{"compound": "interstitial F at the coincidence interface of NiAl(110) with N-terminated wurtzite AlN(000-1)", "system": "one solute atom per 0.93 nm², matched at 8:11 surface cells, rotated by 12.4°, AlN strained by 3.7% and -2.7%", "method": "r²SCAN", "remark": "not checked against measurements; an idealized interface, with no sites tried inside the AlN; a lower, rearranged form on a fracture surface isn't counted; the conductor would break within itself first; includes a transfer of charge that parted faces wouldn't have", "free surface segregation energy, bulk NiAl interstitial site → AlN fracture surface (negative when surface-bound) [eV]": -2.73}